a-InGaZnO (In:Ga:Zn = 1:2:1), Ga atom (bonded to 5 O; 3.38 Å from the defect) at interstitial H (charge -1; as H on metal; nearest metals Zn at 1.7 Å, Ga at 1.9 Å, Zn at 2.4 Å, Ga at 2.5 Å and In at 3.4 Å) by r²SCAN (remark: such values missed their lab check; a learned potential made the glass; usually not the lowest form at this charge) -> C_Q(⁷¹Ga) 17.2 MHz, EFG tensor asymmetry 0.63
Mo((CH3)3CN)2(N(CH3)2)2 adsorbed on Si-terminated tetragonal MoSi2(112) precovered with 4.8 CH3 per nm², periodic surface cell of 1.65 square nanometres by rev-vdW-DF2 (remark: this method missed its lab check on clean surfaces) -> adsorption energy ΔE_ads (exothermic negative) -0.58 eV